First-principles data

the Sr3P4 (100) surface (space group No. 43) (top layer P, then P and 3 Sr, from the bulk band edges) was studied in r2SCAN+rVV10, where its E_vac − E_CBM equals 2.6 eV.